1. a-InGaZnO4 at a low density of 5.24 g/cm³, O atom (neighbours Ga at 1.86 Å (which has 4 O), Ga at 1.92 Å (5 O), In at 2.09 Å (4 O); 2.96 Å from the defect) at an O vacancy holding one H (charge +1; as H on metal; the missing O was bonded to 2 In and 2 Zn; nearest metals Zn at 1.7 Å, In at 2.3 Å, Zn at 2.4 Å, In at 2.8 Å and Zn at 4.3 Å): HSE06 on r2SCAN geometries (remark: such values missed their lab check; a learned potential made the glass; includes a lasting rearrangement of the glass) ¹⁷O quadrupolar coupling constant C_Q 5.05 MHz, electric field gradient asymmetry parameter 0.61